When Heusler ScCo2Sn (at p = 20 GPa) is calculated with PET-OMat-S (machine-learned potential), the softest optical mode frequency at q = 0 (negative if unstable) is 223.2 cm^-1.
We ran HSE06 on NbS (space group P-6m2) ((10-10) plane strained biaxially by +2%) and found that its softest optical mode frequency at q = 0 (negative if unstable) is 352.5 cm^-1.